DFT results

Calculations on trigonal CdBe5S5Se in P3m1, trigonal with r²SCAN+D3(BJ) yield an average high-frequency dielectric constant of 5.233, a n∞ (orientational average) of 2.288 and a birefringence (ne − no) of 0.068. Calculations on monoclinic InGaAl2P3Sb in Cm, monoclinic with GGA-PBEsol (remark: doubtful) yield an average high-frequency dielectric constant of 10.90 and a n∞ (orientational average) of 3.302.